Calculations on MnTi3 (Cmmm, No. 65) with PET-OMat-S (machine-learned potential) yield an E_f of -0.02 eV atom⁻¹.